* WNb3S7Se [P3m1]: GFN1-xTB (tight binding) DOS within ~0.4 eV of EF 0.763 states/eV per atom